Relaxed structures from a DFT study of these cases:
- N on O's site with added H near the interface of amorphous Al2O3 on amorphous In3GaZn2O8
- N on O's site near the interface of amorphous Al2O3 on amorphous In3GaZn2O8

They can include metastable forms and reference structures, such as a clean host or a free molecule. Learned potentials proposed many of the starting structures, and made any amorphous part.

A periodic cell (Al52Ga10HIn30NO157Zn20, charge +6), relaxed in HSE06:
271
Lattice="11 0 0 0 11 0 0 0 26.1985" pbc="T T T"
O 0.302 10.054 0.203
O 7.532 9.466 0.286
In 8.257 3.475 0.466
O 5.545 7.186 0.624
In 2.61 3.8 0.655
Zn 6.869 0.214 0.803
Zn 3.569 0.397 0.764
O 9.277 5.125 1.047
Ga 5.773 5.313 1.03
In 3.484 7.492 1.059
O 1.336 7.711 1.119
In 9.394 9.114 1.086
O 6.044 3.199 1.18
In 0.124 6.016 1.339
O 3.908 5.244 1.431
Zn 0.094 2.447 1.579
O 3.285 9.703 1.716
O 9.237 2.269 1.823
Zn 1.351 9.725 1.903
O 3.351 2.069 1.95
O 1.093 4.015 2.243
O 9.525 7.485 2.386
O 5.864 0.152 2.497
O 0.889 0.84 2.589
Zn 8.542 5.73 2.716
O 8.924 10.496 2.678
In 5.399 2.165 2.814
O 6.597 5.675 2.756
O 4.017 7.326 3.127
Zn 4.203 5.232 3.392
Ga 10.401 0.137 3.547
Ga 2.379 1.547 3.464
In 4.378 9.534 3.484
O 0.302 9.457 3.598
Zn 9.011 2.699 3.658
O 0.645 6.527 3.655
O 7.253 1.958 3.977
O 9.616 4.499 4.119
Ga 10.286 7.771 4.074
Zn 2.415 7.164 4.24
O 6.207 9.021 4.235
In 7.359 10.746 4.192
O 3.511 0.351 4.333
O 4.781 3.557 4.254
In 0.766 4.481 4.283
In 6.495 6.994 4.446
O 10.188 1.472 4.796
O 2.699 5.327 4.828
O 1.835 2.634 4.888
O 8.601 7.157 4.976
O 3.079 8.736 5.238
Zn 1.335 9.523 5.244
In 6.487 2.794 5.678
O 6.96 4.873 5.656
O 8.857 10.249 5.73
O 10.935 8.143 5.869
Zn 4.386 0.458 6.035
In 3.363 3.836 5.988
In 8.997 5.088 6.022
O 6.382 0.505 6.069
O 5.352 6.998 6.185
Zn 1.293 1.626 6.5
O 4.637 2.332 6.631
O 0.207 4.783 6.624
In 9.434 0.983 6.711
O 1.083 10.725 6.683
O 8.374 2.895 6.841
In 8.919 8.459 6.81
Zn 0.447 6.674 7.007
In 4.038 8.264 7.062
Zn 5.941 5.484 7.16
O 9.374 6.485 7.569
O 2.239 2.97 7.689
O 4.322 10.327 7.75
O 1.91 7.829 7.847
O 4.258 4.749 7.93
O 7.225 8.863 8.009
Ga 0.946 9.471 8.008
O 10.944 1.756 8.072
In 6.481 10.841 8.062
In 0.422 3.774 8.494
O 8.393 0.67 8.595
In 4.133 2.696 8.62
O 10.24 9.089 8.588
In 7.791 2.883 8.842
O 6.87 4.877 8.865
O 5.938 1.785 9.104
O 4.513 7.666 9.096
Zn 8.58 5.795 9.157
Zn 1.081 1.007 9.546
O 1.741 10.167 9.522
O 9.587 4.12 9.604
Zn 2.438 7.519 9.702
In 4.9 5.535 9.782
In 6.575 8.192 9.82
In 3.776 10.414 9.861
O 2.935 1.553 10.201
Ga 10.137 8.258 10.238
O 5.906 10.163 10.215
O 8.555 7.283 10.397
In 9.051 0.346 10.5
O 1.359 4.093 10.503
O 0.637 7.267 10.615
O 4.565 3.635 10.656
O 7.995 2.16 10.934
O 10.754 1.525 10.963
Zn 5.976 2.219 11.091
Ga 2.852 3.19 11.138
O 3.217 6.287 11.054
O 6.116 6.57 11.159
O 9.699 9.637 11.418
In 9.444 3.49 11.598
O 3.634 9.394 11.725
In 1.366 5.762 11.844
Zn 7.945 6.597 12.211
In 4.562 7.456 12.253
Zn 5.65 10.344 12.269
O 5.657 1.165 12.596
Ga 0.111 1.317 12.75
O 8.335 4.739 12.817
O 2.713 3.911 12.922
O 6.12 8.644 12.852
O 1.773 0.448 12.962
O 10.881 3.092 13.213
H 1.967 3.464 13.341
In 2.439 9.309 13.429
Ga 9.813 9.343 13.368
O 9.859 0.294 13.453
O 8.659 7.854 13.48
N 2.734 1.178 13.557
O 0.338 5.741 13.646
O 3.301 7.406 13.819
O 0.51 8.579 13.779
O 3.606 0.502 13.956
O 5.843 3.587 14.056
Ga 6.18 1.677 14.288
Zn 4.086 4.052 14.446
Al 7.591 4.114 14.367
O 7.93 2.321 14.535
Al 10.764 4.296 14.517
In 7.107 8.657 14.656
Al 0.546 7.103 14.796
O 6.571 10.69 14.813
O 9.221 9.721 15.191
In 9.1 0.824 15.405
O 7.16 5.585 15.402
O 9.294 4.44 15.455
O 2.851 9.284 15.492
O 4.016 5.638 15.737
Al 3.523 7.535 15.689
O 1.533 0.9 15.784
O 0.91 4.08 15.831
O 1.851 6.703 15.87
O 10.183 7.104 15.922
O 5.533 7.627 15.902
O 5.396 1.546 16.083
O 3.121 3.285 16.199
Al 8.689 6.139 16.235
Al 2.382 5.035 16.398
Al 5.667 5.794 16.393
Al 1.806 10.337 16.379
Al 6.209 0.044 16.505
Al 1.185 2.411 16.518
Al 9.727 8.738 16.523
O 10.316 2.142 16.578
O 8.063 7.973 16.737
O 0.28 9.583 16.989
O 7.885 0.25 17.054
Al 4.565 2.741 17.068
Al 9.422 3.531 17.248
O 5.613 4.144 17.275
O 5.441 9.724 17.353
Al 6.42 8.14 17.514
O 3.591 7.765 17.698
O 8.74 5.163 17.751
O 7.877 2.852 17.902
O 6.413 6.335 18.018
O 2.644 10.483 18.002
Al 7.075 4.446 18.233
O 2.207 5.241 18.166
Al 4.003 9.367 18.301
O 1.401 2.409 18.376
Al 7.822 1.213 18.509
O 4.091 1.969 18.565
Al 0.677 9.604 18.737
Al 2.526 6.89 18.817
Al 2.522 1.083 18.985
O 10.314 3.515 18.954
O 6.329 0.573 19.167
Al 1.01 4.388 19.206
O 1.235 8.021 19.159
O 6.687 8.502 19.244
O 10.023 9.129 19.28
O 9.296 0.922 19.433
Al 10.849 1.823 19.427
O 0.817 0.209 19.492
O 10.975 5.791 19.47
Al 7.095 6.802 19.755
O 7.394 4.742 19.942
Al 9.317 5.08 19.863
O 8.82 6.838 19.993
Al 10.537 7.462 19.956
Al 5.006 1.525 20.089
O 4.375 9.36 20.075
Al 6.253 9.956 20.31
Al 9.37 10.378 20.33
O 3.35 6.692 20.368
O 3.244 0.89 20.582
O 1.859 4.221 20.798
O 5.823 6.377 20.904
O 5.867 2.806 21.014
O 0.497 1.944 21.106
O 7.856 10.203 21.067
Al 4.702 7.74 21.211
O 5.475 0.33 21.406
Al 6.054 4.623 21.385
Al 0.916 0.229 21.548
O 9.755 4.629 21.534
O 1.971 9.802 21.529
Al 2.898 5.484 21.572
O 10.995 7.486 21.647
Al 3.713 10.401 21.574
O 10.349 10.466 21.748
O 6.028 8.796 21.885
Al 1.353 3.08 22.092
O 4.298 4.588 22.195
Al 6.472 1.642 22.376
Al 1.58 8.165 22.376
Al 10.992 5.758 22.471
O 3.535 8.238 22.513
O 8.133 2.284 22.701
O 1.776 6.289 22.655
Al 7.399 9.561 22.66
O 7.117 4.851 22.849
O 2.745 2.495 23.042
Al 8.77 4.121 22.957
O 0.538 4.048 23.259
O 3.897 10.895 23.339
O 1.012 0.564 23.369
O 8.84 8.869 23.442
Al 10.284 9.945 23.423
O 6.907 0.07 23.539
Al 4.128 3.458 23.558
O 5.545 2.405 23.718
O 9.702 5.865 23.703
O 0.659 8.859 23.842
Al 2.631 0.939 23.901
O 4.925 6.405 24.091
Al 4.087 7.892 24.167
Al 8.588 1.595 24.288
Al 6.485 5.753 24.255
Al 9.164 7.352 24.409
Al 5.338 10.796 24.376
O 9.8 0.306 24.529
O 9.307 3.367 24.593
O 5.348 9.075 24.776
Al 0.051 3.812 24.93
O 7.484 7.101 24.856
Al 0.485 0.584 25.326
O 4.005 3.397 25.339
O 2.756 8.05 25.295
O 2.29 0.618 25.554
Al 5.693 2.602 25.608
O 6.571 4.603 25.599
Al 0.964 8.412 25.598
O 7.464 1.779 25.668
O 0.368 2.294 25.828
O 10.212 7.758 25.765
Al 6.508 8.222 25.823
O 5.169 0.766 25.855
O 1.019 4.905 25.919

A periodic cell (Al52Ga10HIn30NO157Zn20, charge +6), relaxed in HSE06:
271
Lattice="11 0 0 0 11 0 0 0 26.1985" pbc="T T T"
O 0.293 10.036 0.202
O 7.517 9.458 0.272
In 8.236 3.481 0.464
In 2.59 3.801 0.647
O 5.529 7.177 0.619
Zn 6.872 0.21 0.807
Zn 3.553 0.393 0.771
Ga 5.752 5.302 1.028
O 9.244 5.129 1.067
In 3.477 7.492 1.075
O 1.329 7.698 1.126
In 9.383 9.112 1.06
O 6.014 3.199 1.171
In 0.098 6.012 1.342
O 3.88 5.254 1.422
Zn 0.089 2.462 1.573
O 3.27 9.695 1.726
O 9.235 2.27 1.799
O 3.32 2.079 1.935
Zn 1.335 9.711 1.913
O 1.074 4.032 2.255
O 9.52 7.488 2.36
O 5.844 0.156 2.489
O 0.876 0.839 2.563
O 8.89 10.509 2.625
O 6.564 5.671 2.749
Zn 8.507 5.755 2.735
In 5.366 2.171 2.807
O 4.017 7.326 3.162
Zn 4.146 5.219 3.38
Ga 10.367 0.145 3.498
Ga 2.342 1.572 3.455
In 4.344 9.561 3.503
Zn 8.995 2.737 3.625
O 0.269 9.468 3.594
O 0.624 6.545 3.681
O 7.233 2.009 3.923
Ga 10.252 7.782 4.05
O 9.592 4.526 4.13
O 4.741 3.563 4.236
In 7.328 10.776 4.153
O 3.508 0.4 4.312
In 0.736 4.495 4.307
Zn 2.393 7.178 4.26
O 6.163 9.041 4.273
In 6.388 6.988 4.433
O 10.168 1.495 4.729
O 2.674 5.337 4.841
O 1.806 2.638 4.894
O 8.524 7.155 4.908
O 2.991 8.779 5.241
Zn 1.224 9.521 5.301
In 6.505 2.838 5.649
O 6.908 4.927 5.662
O 8.834 10.271 5.652
O 10.817 8.168 5.865
Zn 4.4 0.569 5.992
O 6.39 0.573 5.999
In 3.354 3.847 5.991
In 8.962 5.086 6.045
O 5.289 7.036 6.221
Zn 1.309 1.629 6.539
In 9.498 0.996 6.643
O 4.681 2.42 6.648
O 0.168 4.818 6.655
In 8.774 8.455 6.662
O 0.876 10.747 6.708
O 8.416 2.956 6.782
Zn 0.364 6.714 7.021
In 4.005 8.373 7.039
Zn 5.902 5.516 7.188
O 9.31 6.573 7.551
O 2.265 2.97 7.654
O 4.335 10.442 7.651
O 1.744 7.883 7.87
O 7.184 8.895 7.947
O 4.245 4.803 8.024
In 6.478 10.906 7.995
O 10.955 1.797 8.12
Ga 0.866 9.551 8.118
O 8.408 0.688 8.436
In 0.472 3.811 8.53
In 4.14 2.698 8.658
In 7.858 2.902 8.794
O 6.92 4.91 8.846
O 10.206 9.388 8.944
O 6 1.818 9.021
O 4.342 8.069 9.135
Zn 8.617 5.861 9.184
O 1.828 10.241 9.513
Zn 1.239 1.101 9.559
O 9.597 4.178 9.605
Zn 2.404 7.464 9.665
In 6.644 8.259 9.799
In 3.868 10.197 9.788
In 4.986 5.429 9.867
In 9.305 0.227 10.198
O 3.014 1.623 10.209
O 5.995 10.213 10.199
O 1.461 4.112 10.423
O 8.615 7.353 10.445
Ga 10.22 8.302 10.472
O 4.689 3.569 10.71
O 8.104 2.06 10.813
O 0.711 7.284 10.763
O 10.825 1.462 10.926
Zn 6.083 2.092 11.008
O 3.313 6.312 10.981
O 6.148 6.646 11.058
Ga 2.93 3.204 11.239
In 9.351 3.505 11.577
O 9.76 9.732 11.625
O 3.732 9.471 11.805
In 1.509 5.666 11.915
Zn 7.979 6.648 12.235
In 4.584 7.512 12.191
Zn 5.732 10.338 12.276
O 5.758 1.161 12.584
Ga 0.184 1.388 12.683
O 1.916 0.527 12.842
O 2.689 4.087 12.841
O 8.228 4.756 12.783
O 6.219 8.602 12.804
O 10.745 3.119 13.136
N 2.944 1.211 13.294
In 2.486 9.33 13.447
O 8.741 7.827 13.548
Ga 9.908 9.351 13.48
O 0.312 5.769 13.651
O 3.356 7.394 13.795
O 10.486 0.309 13.908
O 3.666 0.539 13.949
O 0.583 8.595 13.897
O 5.83 3.601 14.13
Zn 4.096 4.271 14.066
Ga 6.132 1.696 14.291
Al 7.59 4.111 14.358
O 7.917 2.299 14.495
Al 10.795 4.29 14.462
In 7.126 8.63 14.647
Al 0.564 7.069 14.828
O 6.548 10.648 14.803
H 0.719 0.646 15.092
O 9.162 9.738 15.199
In 9.065 0.859 15.425
O 9.312 4.42 15.426
O 7.175 5.561 15.416
O 2.915 9.247 15.505
O 1.469 0.809 15.724
O 4.019 5.532 15.693
Al 3.558 7.48 15.662
O 0.89 4.082 15.822
O 1.894 6.671 15.872
O 5.513 7.562 15.897
O 10.204 7.105 15.968
O 5.378 1.513 16.088
Al 8.711 6.113 16.224
O 2.997 3.163 16.362
Al 2.395 4.974 16.384
Al 5.663 5.719 16.375
Al 1.846 10.208 16.422
Al 6.2 0.01 16.488
Al 9.699 8.731 16.52
O 10.375 2.121 16.579
Al 1.25 2.458 16.553
O 8.049 7.953 16.726
O 0.273 9.582 16.995
O 7.873 0.236 17.052
Al 4.538 2.705 17.076
Al 9.463 3.521 17.228
O 5.605 4.095 17.288
O 5.45 9.686 17.344
Al 6.404 8.089 17.502
O 8.758 5.139 17.744
O 3.593 7.745 17.711
O 7.912 2.826 17.875
O 6.414 6.288 18.008
O 2.689 10.5 17.973
Al 7.086 4.412 18.215
O 2.188 5.223 18.163
Al 4.023 9.343 18.307
O 1.396 2.315 18.385
Al 7.821 1.196 18.508
O 4.109 1.928 18.596
Al 2.515 6.872 18.813
Al 0.623 9.57 18.761
O 10.342 3.495 18.947
Al 2.542 1.051 19.018
O 1.214 8 19.149
O 6.343 0.543 19.183
Al 0.997 4.397 19.224
O 6.665 8.462 19.237
O 9.983 9.103 19.285
O 9.302 0.899 19.425
Al 10.862 1.792 19.42
O 0.824 0.155 19.509
O 10.955 5.781 19.484
Al 7.076 6.764 19.744
O 7.392 4.699 19.93
Al 9.302 5.054 19.864
O 8.797 6.809 20.002
Al 10.505 7.439 19.969
Al 5.017 1.489 20.107
O 4.371 9.338 20.079
Al 6.252 9.921 20.314
Al 9.356 10.367 20.343
O 3.332 6.675 20.371
O 3.239 0.855 20.616
O 1.849 4.202 20.802
O 5.807 6.336 20.892
O 5.87 2.773 21.028
O 0.498 1.914 21.102
O 7.849 10.177 21.078
Al 4.699 7.708 21.213
O 5.475 0.292 21.419
Al 6.047 4.588 21.382
Al 0.917 0.199 21.549
O 9.746 4.601 21.533
O 1.962 9.768 21.536
Al 2.89 5.463 21.575
Al 3.708 10.358 21.594
O 10.982 7.466 21.652
O 10.345 10.445 21.752
O 6.032 8.756 21.883
Al 1.343 3.054 22.093
O 4.288 4.559 22.191
Al 6.469 1.61 22.391
Al 1.57 8.143 22.382
Al 10.983 5.735 22.471
O 3.535 8.226 22.512
O 8.129 2.26 22.711
O 1.768 6.271 22.657
Al 7.389 9.535 22.671
O 7.109 4.83 22.844
O 2.733 2.473 23.045
Al 8.76 4.1 22.958
O 0.529 4.028 23.256
O 3.889 10.872 23.35
O 1.003 0.538 23.37
O 8.838 8.855 23.448
Al 10.282 9.933 23.43
O 6.897 0.046 23.548
Al 4.117 3.435 23.557
O 5.533 2.381 23.722
O 9.69 5.843 23.7
O 0.653 8.839 23.845
Al 2.621 0.916 23.903
O 4.916 6.389 24.073
Al 6.476 5.739 24.247
Al 4.08 7.875 24.17
Al 8.584 1.583 24.302
Al 9.158 7.333 24.406
Al 5.328 10.78 24.389
O 9.794 0.292 24.539
O 9.299 3.353 24.598
O 7.475 7.088 24.849
O 5.339 9.057 24.773
Al 0.041 3.798 24.927
Al 0.478 0.57 25.335
O 3.99 3.389 25.335
O 2.751 8.033 25.299
O 2.281 0.594 25.555
Al 5.676 2.588 25.61
O 6.56 4.596 25.594
Al 0.96 8.393 25.601
O 7.451 1.771 25.674
O 0.374 2.285 25.822
O 10.209 7.735 25.76
Al 6.498 8.207 25.82
O 5.156 0.754 25.862
O 0.994 4.899 25.919

A periodic cell (Al52Ga10HIn30NO157Zn20, charge +5, net moment 1 μB), relaxed in HSE06:
271
Lattice="11 0 0 0 11 0 0 0 26.1985" pbc="T T T"
O 0.318 10.037 0.218
O 7.546 9.451 0.295
In 8.263 3.46 0.497
O 5.558 7.17 0.645
In 2.618 3.783 0.674
Zn 6.894 0.2 0.831
Zn 3.583 0.378 0.782
O 9.275 5.11 1.089
Ga 5.781 5.297 1.06
In 3.493 7.474 1.083
O 1.343 7.691 1.135
In 9.405 9.097 1.105
O 6.048 3.178 1.202
O 3.912 5.234 1.441
In 0.132 5.991 1.384
Zn 0.11 2.426 1.596
O 3.299 9.686 1.737
O 9.255 2.243 1.833
O 3.355 2.057 1.946
Zn 1.363 9.706 1.922
O 1.101 3.993 2.269
O 9.524 7.465 2.396
O 5.886 0.128 2.514
O 0.903 0.814 2.602
O 8.923 10.481 2.689
In 5.399 2.139 2.841
O 6.585 5.663 2.794
Zn 8.529 5.719 2.759
O 4.019 7.306 3.151
Zn 4.207 5.222 3.408
Ga 2.389 1.543 3.468
In 4.388 9.525 3.511
Ga 10.406 0.114 3.559
O 0.296 9.431 3.597
Zn 9.025 2.674 3.672
O 0.645 6.498 3.655
O 7.256 1.962 3.976
O 9.61 4.478 4.144
Ga 10.273 7.737 4.086
In 7.371 10.731 4.227
O 3.586 0.396 4.317
O 4.775 3.549 4.255
In 0.764 4.458 4.322
Zn 2.415 7.151 4.265
O 6.205 9.003 4.287
In 6.479 6.966 4.523
O 10.18 1.441 4.806
O 1.838 2.612 4.889
O 2.699 5.318 4.854
O 8.586 7.123 4.983
O 3.074 8.755 5.223
Zn 1.302 9.479 5.26
In 6.527 2.795 5.7
O 6.938 4.884 5.72
O 8.87 10.216 5.756
O 10.92 8.094 5.856
Zn 4.432 0.524 6.031
In 3.375 3.822 6
O 6.434 0.533 6.075
In 8.997 5.029 6.065
O 5.317 6.99 6.267
Zn 1.317 1.594 6.518
O 0.205 4.743 6.644
O 4.696 2.39 6.668
O 1.032 10.692 6.682
In 9.478 0.939 6.753
In 8.911 8.421 6.834
O 8.412 2.879 6.851
Zn 0.434 6.633 7.017
In 4.036 8.34 7.073
Zn 5.906 5.462 7.244
O 2.272 2.954 7.637
O 9.353 6.446 7.58
O 4.346 10.419 7.688
O 1.902 7.787 7.782
O 7.191 8.852 8.001
Ga 0.939 9.427 8.012
O 10.987 1.731 8.076
O 4.247 4.771 8.073
In 6.51 10.864 8.08
In 0.477 3.733 8.543
O 8.446 0.63 8.649
O 10.253 8.974 8.574
In 4.106 2.649 8.672
In 7.844 2.841 8.866
O 6.89 4.827 8.912
O 5.979 1.781 9.074
Zn 8.59 5.763 9.192
O 4.361 8.1 9.202
O 1.743 10.085 9.521
Zn 1.11 0.943 9.581
O 9.598 4.087 9.627
Zn 2.411 7.429 9.635
In 6.583 8.238 9.844
In 3.807 10.253 9.811
In 4.966 5.355 9.942
O 2.957 1.484 10.141
Ga 10.201 8.159 10.243
O 5.987 10.222 10.27
O 8.561 7.266 10.407
O 1.431 3.977 10.454
In 9.038 0.298 10.617
O 0.668 7.109 10.596
O 4.596 3.481 10.732
O 10.785 1.446 10.954
O 8 2.138 10.961
O 3.29 6.294 10.974
Zn 6.008 2.104 11.071
O 6.098 6.617 11.121
Ga 2.861 3.036 11.303
O 9.792 9.547 11.395
In 9.414 3.501 11.631
O 3.654 9.546 11.835
In 1.486 5.603 11.869
Zn 7.949 6.634 12.218
In 4.498 7.552 12.174
Zn 5.607 10.365 12.335
O 5.649 1.191 12.681
Ga 10.997 1.224 12.755
O 2.68 4.104 12.831
O 8.261 4.774 12.792
O 6.118 8.633 12.812
N 3.439 1.437 13.027
O 9.492 0.316 13.221
O 10.701 2.999 13.241
Ga 9.784 9.352 13.341
O 1.406 0.311 13.438
In 2.326 9.362 13.408
O 8.622 7.881 13.528
O 0.288 5.7 13.619
O 0.462 8.514 13.739
O 3.281 7.431 13.778
O 3.498 1.839 14.094
O 5.828 3.69 14.108
Zn 4.08 4.374 14.062
Ga 6.152 1.802 14.346
H 1.507 0.628 14.425
Al 7.599 4.179 14.371
Al 10.795 4.243 14.492
O 7.888 2.387 14.595
In 7.036 8.623 14.649
Al 0.53 7.049 14.752
O 6.579 10.651 14.825
O 9.414 9.81 15.187
In 9.059 0.847 15.346
O 9.304 4.459 15.431
O 7.175 5.63 15.419
O 2.886 9.317 15.457
Al 3.506 7.537 15.638
O 4.014 5.604 15.693
O 1.611 0.89 15.824
O 1.857 6.696 15.835
O 0.879 4.097 15.862
O 10.203 7.112 15.931
O 5.508 7.616 15.91
O 5.385 1.544 16.102
Al 8.722 6.144 16.226
O 3.012 3.262 16.423
Al 2.383 5.014 16.393
Al 5.657 5.777 16.384
Al 1.858 10.307 16.429
Al 6.215 0.035 16.498
O 10.35 2.127 16.538
Al 1.273 2.448 16.547
Al 9.776 8.757 16.495
O 8.079 8.033 16.703
O 7.888 0.262 17.038
O 0.339 9.56 17.036
Al 4.54 2.753 17.089
Al 9.459 3.526 17.208
O 5.618 4.144 17.285
O 5.463 9.719 17.37
Al 6.449 8.141 17.511
O 8.766 5.161 17.742
O 3.574 7.775 17.701
O 7.91 2.85 17.889
O 6.437 6.339 18.009
O 2.692 10.491 18.033
Al 7.102 4.439 18.214
O 2.191 5.266 18.171
Al 4.031 9.355 18.321
O 1.399 2.374 18.427
Al 7.848 1.21 18.497
O 4.13 1.95 18.603
Al 2.531 6.893 18.829
Al 0.681 9.585 18.782
Al 2.553 1.079 19.02
O 10.328 3.511 18.954
O 6.372 0.564 19.196
Al 1.021 4.386 19.213
O 1.244 8.011 19.217
O 6.704 8.492 19.252
O 10.03 9.119 19.318
O 9.316 0.913 19.437
Al 10.869 1.816 19.442
O 0.838 0.184 19.537
O 10.985 5.78 19.514
Al 7.104 6.786 19.75
O 7.402 4.725 19.933
Al 9.329 5.058 19.866
O 8.826 6.818 20.006
Al 10.538 7.451 19.987
Al 5.042 1.511 20.109
O 4.396 9.348 20.096
Al 6.279 9.946 20.323
O 3.373 6.68 20.374
Al 9.385 10.38 20.352
O 3.26 0.883 20.621
O 1.877 4.204 20.806
O 5.842 6.363 20.913
O 5.893 2.791 21.043
O 0.5 1.934 21.132
O 7.875 10.193 21.092
Al 4.72 7.727 21.224
O 5.495 0.314 21.426
Al 6.074 4.609 21.392
O 9.756 4.611 21.548
Al 0.933 0.216 21.561
Al 2.914 5.471 21.573
O 1.99 9.786 21.559
Al 3.732 10.39 21.594
O 10.99 7.479 21.681
O 10.364 10.459 21.773
O 6.047 8.779 21.902
Al 1.367 3.07 22.105
O 4.313 4.576 22.204
Al 6.488 1.625 22.402
Al 1.591 8.15 22.393
Al 10.997 5.743 22.479
O 3.552 8.211 22.532
O 8.15 2.267 22.727
O 1.785 6.272 22.653
Al 7.413 9.546 22.68
O 7.128 4.836 22.866
Al 8.782 4.107 22.976
O 2.759 2.488 23.061
O 0.549 4.036 23.274
O 1.031 0.551 23.388
Al 10.299 9.93 23.442
O 3.916 10.881 23.359
O 8.854 8.856 23.462
O 6.917 0.051 23.561
Al 4.144 3.45 23.573
O 5.559 2.393 23.739
O 9.71 5.847 23.718
Al 2.649 0.928 23.916
O 0.675 8.844 23.862
O 4.934 6.378 24.116
Al 4.099 7.868 24.187
Al 8.609 1.585 24.315
Al 6.497 5.733 24.277
Al 9.174 7.336 24.424
Al 5.352 10.775 24.4
O 9.816 0.292 24.549
O 9.322 3.354 24.616
O 5.358 9.053 24.795
Al 0.065 3.797 24.946
O 7.494 7.085 24.871
Al 0.505 0.567 25.34
O 2.768 8.027 25.313
O 4.016 3.385 25.354
O 2.309 0.599 25.568
Al 5.702 2.585 25.631
O 6.585 4.588 25.625
Al 0.974 8.391 25.619
O 7.479 1.765 25.689
O 0.39 2.278 25.841
O 10.22 7.745 25.779
Al 6.52 8.204 25.843
O 5.184 0.748 25.874
O 1.022 4.891 25.944
